{"formula": "F/W(110) at a coverage of 1.2 atoms/nm²", "case": "recoil ejection of WF from the surface, collective kick of the WF unit (shared ligands in) along the surface normal, outward, 10 W–W and 1 F–W bonds to the surface, W at −1.62 Å relative to the highest atom, 0.85 nm² cell, 0 K, one 11.43 eV trajectory", "xc": "r2SCAN molecular dynamics", "rise of the WF (at 16.26 fs) [Å]": 0.530, "rise of the WF (at 33.6 fs) [Å]": 1.05, "rise of the WF (at 51.79 fs) [Å]": 1.54, "rise of the WF (at 72.48 fs) [Å]": 2.03, "rise of the WF (at 98.46 fs) [Å]": 2.54, "rise of the WF (at 131.09 fs) [Å]": 3.04}